Computed values

[WC] BaCa₂PAs (P4mm) (remark: doubtful): hole conductivity effective mass (directional harmonic mean) = 1.530 m₀
[LDA] AgAuCl₂ (R3̄m): computed band-gap energy = 0.00 eV
[PBEsol] Pb₂SnTiO₆ (P4/mmm) (remark: doubtful): electron band mass = 0.71 m₀
[PBEsol] Pb3VO5 (I4/mcm): crystallographic density Dx = 8.753 g/cm^3, mean NN distance = 2.071 Å, unit cell dimension a = 6.698 Å, unit cell dimension c = 12.73 Å, average distance from the V site to its 4 nearest neighbors = 1.728 Å
[r2SCAN] B1 YN, biaxially strained by +0.8% in the (001) plane: crystallographic density Dx = 5.755 g/cm^3, mean NN distance = 2.438 Å, shortest N nearest-neighbour distance = 2.438 Å, distance from nitrogen to the furthest atom in its first coordination sphere = 2.468 Å, strain perpendicular to the (001) plane = -0.409 % [lab value: unstrained YN (cubic, Fm-3m): density = 5.9 g/cm³ (theoretical density)]
[PBEsol] wurtzite MgO (P63mc), on the lattice of ZnO: computed band-gap energy = 3.57 eV [lab value: unstrained MgO (Fm-3m): band gap = 7.6 eV]
[CHGNet 0.3.0 (machine-learned potential)] Mg₂CdZnO₄ (C2/m), biaxially strained by -2% in the (100) plane: cell volume per atom = 10.7 Å^3/atom
[PBEsol] BaSrTi₂O₆ (Fm3̄m): electron band mass = 0.55 m₀
[PBEsol] Sr2ZrSnO6 (I4/m): unit cell dimension a = 5.720 Å, unit cell dimension c = 8.258 Å, crystallographic density Dx = 5.915 g/cm^3, mean NN distance = 2.169 Å
[PBEsol] PbSi2N4 (I-42d): electron band mass = 0.27 m₀
[PW91] ScLiF₄ (R3̄m): computed minimum direct band gap = 5.936 eV
[PET-MAD-S 1.6 (machine-learned potential)] ordered CdS₀.₅Se₀.₅ (P4/mmm), +2% (001) biaxial strain, out-of-plane dimension fixed: ΔE vs. the undeformed cell = 8.397 meV atom⁻¹, mean biaxial stress (tension positive) = 2.931 GPa